Computed values

Σ27 (552)[1-10] symmetric tilt grain boundary in bcc Fe; r2SCAN (remark: r2SCAN probably overstates its magnetism); shortest Fe-Fe distance 2.32 Å